According to SevenNet-0 (machine-learned potential), TaNb₂BiO₁₀ (space group Cm, monoclinic) (at 8 GPa) has an average volume per atom of 13.3 A^3/atom.

At the MS2 level, CrMn₂ (space group Fd-3m, cubic) shows a D(E) averaged from about 0.2 eV below to about 0.2 eV above EF of 1.383 states/eV per atom.

According to MACE-MPA-0 (machine-learned potential), In₂BiTe (space group R-3m, rhombohedral) has an elastic modulus C44 of 22.53 GPa, a Hill-averaged Poisson ratio of 0.347, a polycrystalline longitudinal sound velocity of 2.744 km s⁻¹, a S-wave velocity of the polycrystalline material of 1.327 km s⁻¹ and a Debye characteristic temperature from elastic data of 141.3 K.

At the GAM level, La3ScBiSb3 (space group Amm2) (on the lattice of La3YBiSb3) shows a D(E) averaged from about 0.2 eV below to about 0.2 eV above EF of 0.188 states/eV per atom.

According to WC, SrCa2PbTe4 (space group P2/m) has an average volume per atom of 33.1 A^3/atom.

According to DFT (r2SCAN), TlPdF₃ (space group Pm-3m, cubic) has a D(E) averaged from about 0.2 eV below to about 0.2 eV above EF of 0.288 states/eV per atom, an arithmetic mean of the Voigt and Reuss shear moduli of 20.10 GPa, an aggregate Young's modulus Y (VRH) of 55.90 GPa, an elastic modulus C11 of 128.1 GPa, an elastic modulus C12 of 63.36 GPa and an elastic modulus C44 of 14.47 GPa.

At the DFT (r2SCAN) level, Mo₃RuCN (space group Imm2, orthorhombic) (+1% [100] uniaxial strain) shows an E(ε) − E(0) of 1.672 meV per atom and an applied uniaxial stress (σ > 0 for tension) of 4.554 GPa.

At the DD-RSH-CAM level, SrZrSbAsO₈ (space group Cm, monoclinic) shows a computed minimum direct band gap of 6.913 eV.

According to hybrid DFT (HSE06), Zn₂Hg₄SSe₅ (space group P3m1, trigonal) has a computed band-gap energy of 0.28 eV.

According to hybrid DFT (HSE06), La₃Al₄Ge₂ (space group C2/m, monoclinic) (remark: without LO-TO splitting) has a highest-frequency Γ mode without LO–TO splitting of 432 cm-1.

At the hybrid DFT (HSE06) level, Tl₃WO₃F₃ (space group R3, rhombohedral) (at 8 GPa) shows an average volume per atom of 16.3 A^3/atom.

According to hybrid DFT (HSE06), Mo₄PtNi (space group P2/m, monoclinic) has a computed band-gap energy of 0.00 eV.

According to DFT (r2SCAN), CsZnAs₃O₆ (space group R3, rhombohedral) has an average volume per atom of 18.5 A^3/atom.

According to PBEsol+DMFT, Ir5CoAl4 (space group P4/mmm) (+1% biaxial strain in the (001) plane) has a largest persistent d-electron local moment in the paramagnet of 1.817 μ_B and a largest instantaneous d-electron local moment of 2.003 μ_B.

According to DFT-PBEsol, VCrFe (space group P4/nmm) has a D(E) averaged from about 0.2 eV below to about 0.2 eV above EF of 0.673 states/eV per atom, a spin polarization near the Fermi level of -1.03 %, a largest local magnetic moment (spin contribution) of 1.760 μ_B, a magnetocrystalline anisotropy energy (MAE, easy axis positive) of -0.007 meV per atom, a K_MCA (> 0 for an easy axis) of -0.093 MJ/m³ and a M_orb for the most magnetic atomic species of 0.035 μ_B.

At the hybrid DFT (HSE06) level, BeAg2SnSe4 (space group I-4) shows a computed band-gap energy of 1.42 eV.

According to DFT (r2SCAN), gamma-TaNO ((100) plane strained biaxially by +1.6%, remaining dimensions unchanged) has an effective mass of electrons of 1.37 m_e.

At the HSEsol level, Rh₃Ni₃Ru₂Al₈ (space group P4/mmm, tetragonal) shows a D(E) averaged from about 0.4 eV below to about 0.4 eV above EF of 0.233 states/eV per atom.

According to DFT (r2SCAN), TiFe4Ir (space group F-43m) (-2.4% uniaxial strain along [001]) (remark: doubtful) has an average volume per atom of 12.8 A^3/atom.

At the TASK level, Ti₆IrGa₂ (space group P-62m, hexagonal) shows a D(E) averaged from about 0.2 eV below to about 0.2 eV above EF of 0.951 states/eV per atom.

At the DFT (LDA) level, AlSe₂ (space group P-3m1, trigonal) (remark: doubtful: it includes the strain energy of another functional's geometry) shows a structural energy difference relative to the P1 form of 24.00 meV per atom.

According to DFT-PBEsol, MoIr₂Co (space group Ama2, orthorhombic) (+2% [100] uniaxial strain) has an average volume per atom of 13.5 A^3/atom.

According to r2SCAN+rVV10, NbCo₆Si₅ (space group Cmmm, orthorhombic) (at 6 GPa) has a D(E) averaged from about 0.4 eV below to about 0.4 eV above EF of 0.649 states/eV per atom.

According to DFT (r2SCAN), La₂CuSn₆ (space group Amm2, orthorhombic) ((001) plane strained biaxially by +3%, remaining dimensions unchanged) has a mean nearest-neighbour distance of 2.886 Å, a shortest bond length from Cu to its first coordination sphere of 2.538 Å and a longest Cu–neighbour distance in the first coordination sphere of 2.669 Å.